Calculations on silicon carbide in P3m1 (uniaxial strain ∥ [1-100]: +2%, transverse dimensions constant) with DFT (LDA) yield a computed smallest valence-to-conduction band gap at the same k-point of 2.115 eV. Experimentally, unstrained SiC (3C, F-43m) has a smallest direct gap of 6.0 eV (298 K).
With HSE06@PBE, we obtain for Cd2SSe in P-4m2 (uniaxial strain ∥ [001]: +2%, transverse dimensions constant) a computed smallest valence-to-conduction band gap at the same k-point of 1.560 eV.